Computed values

Q: What does r²SCAN give for parascandolaite (potassium magnesium trifluoride)?
A: The calculated density is 3.169 g/cm3, the average distance from each atom to its closest neighbor is 2.155 angstrom, the lattice constant a is 3.981 angstrom and the ⟨d⟩ from the Mg site to its 6 NNs is 1.990 angstrom.
As measured, KMgF3 (Pm-3m) has a density of 3.2 g/cm³ and a = 4 Å (perovskite).

Task: estimate the PBE+D3(BJ) result for CdZrO2Br2 (space group P4mm) (at 4 GPa).
Answer: atomic volume 17 A^3/atom